| Formula | Symmetry | Case | Theory | Result | measured |
|---|---|---|---|---|---|
| triclinic PdCrF6 | P-1 | - | r2SCAN+U+rVV10 | ρ 4.86 g/cm3; E_hull (compound itself excluded from the hull) 39 meV per atom | - |
| triclinic Na3Fe2O5 | P1 | - | r2SCAN+U | ρ 4.03 g/cm3 | - |
| monoclinic Nb2S2F | C2/m | spin polarization neglected | GGA-PBE | ρ 5.45 g/cm3; cohesive energy E_c 5.69 eV/atom; electronic density of states at the Fermi level N(E_F) 0.29 per eV per atom | - |
| orthorhombic Ag2BaTe2 | Pnma | - | GGA-PBE | ρ 6.57 g/cm3; E_hull (compound itself excluded from the hull) -35 meV per atom; cohesive energy E_c 3.15 eV/atom | - |
| orthorhombic BaThBr6 | Pmma | - | r2SCAN+rVV10 | ρ 5.68 g/cm3; E_hull (compound itself excluded from the hull) 45 meV per atom; cohesive energy E_c 4.34 eV/atom | - |
| monoclinic cobalt oxyhydroxide | Cm | - | r2SCAN+U | ρ 5.40 g/cm3; E_hull (compound itself excluded from the hull) 13 meV per atom | CoO(OH) (R-3m): density = 4.6 g/cm³ |
| orthorhombic ErOsSi | Cmcm | - | r²SCAN | ρ 12.04 g/cm3; electronic density of states at the Fermi level N(E_F) 0.636 per eV per atom | - |
| tetragonal LaBe2H7 | P4_12_12 | - | r²SCAN | ρ 3.39 g/cm3; E_hull (compound itself excluded from the hull) 105 meV per atom; cohesive energy E_c 3.01 eV/atom | - |
| tetragonal lutetium oxyiodide | P4/nmm | - | r2SCAN+D3 | ρ 7.77 g/cm3; E_hull (compound itself excluded from the hull) -84 meV per atom | - |
| tetragonal gallium antimonate | I4_1md | - | r²SCAN | ρ 6.58 g/cm3; E_hull (compound itself excluded from the hull) -102 meV per atom; cohesive energy E_c 4.59 eV/atom | GaSbO4 (tetragonal, P42/mnm): density = 6.57 g/cm³ |
| tetragonal Zr3P | I-4 | - | r²SCAN | ρ 6.37 g/cm3; E_hull (compound itself excluded from the hull) 27 meV per atom; cohesive energy E_c 6.03 eV/atom; electronic density of states at the Fermi level N(E_F) 0.57 per eV per atom | - |
| monoclinic LiVBeH5 | C2/c | - | r²SCAN | ρ 1.85 g/cm3; E_hull (compound itself excluded from the hull) 36 meV per atom; cohesive energy E_c 2.96 eV/atom | - |